Calculated properties

Task: estimate the DFT (r2SCAN) result for the (010) surface of NaLiCa2Lu2Si2O8F4 (P21) (remark: may be polar).
Answer: specific surface energy 0.98 J m⁻²

Q: What does DFT (r2SCAN) give for the (100) surface of MgAl6GeP8 (Pmn21)?
A: The specific surface energy is 0.88 J m⁻².

Q: What does DFT (r2SCAN) give for the (001) surface plane of BaMgH₃Br (Pnma)?
A: The specific surface energy is 0.28 J m⁻².

Task: estimate the DFT (r2SCAN) result for the (0001) surface plane of La₅Y₃O₁₂ (P3m1).
Answer: specific surface energy 0.93 J m⁻²

Q: What does r²SCAN+rVV10 give for the (100) surface plane of ZnGaAlGeP₄ (I4̄)?
A: The specific surface energy is 1.26 J m⁻².

Task: estimate the DFT (r2SCAN) result for the (103) surface of Pb15NiS32 (I4) (no spin).
Answer: specific surface energy 0.35 J m⁻²

Task: estimate the r²SCAN+rVV10 result for the (130) surface plane of Ac₃SbP₂ (Immm).
Answer: specific surface energy 0.70 J m⁻²

Task: estimate the DFT-PBEsol result for the (113̄) surface plane of TiMo₇N₁₂ (Cm).
Answer: specific surface energy 1.99 J m⁻²

Q: What does r²SCAN+rVV10 give for the (0001) surface plane of ordered WTe₀.₅Se₁.₅ (R3m)?
A: The specific surface energy is 0.19 J m⁻².

Task: estimate the DFT (r2SCAN) result for the (001) surface plane of FePd₆ (C2/m).
Answer: specific surface energy 1.79 J m⁻²

Q: What does DFT (r2SCAN) give for the (102) surface plane of AgZn₂AlS₄ (I4̄2m)?
A: The specific surface energy is 0.56 J m⁻².

Q: What does DFT (LDA) give for the (112) surface plane of Pt₄CuAl (Cm)?
A: The specific surface energy is 1.99 J m⁻².

Q: What does r²SCAN+rVV10 give for the (001) surface plane of Ca₃CdSe₄ (I4/mmm)?
A: The specific surface energy is 0.54 J m⁻².

Task: estimate the DFT (r2SCAN) result for the (010) surface plane of Cu₆Au₃Ge (P2₁/m).
Answer: specific surface energy 1.04 J m⁻²

Q: What does DFT (r2SCAN) give for the (02-21) surface of CaAl3 (R-3m)?
A: The specific surface energy is 0.93 J m⁻².

Q: What does DFT (r2SCAN) give for the (02-21) surface of Zr2BeAl3 (R-3m)?
A: The specific surface energy is 1.90 J m⁻².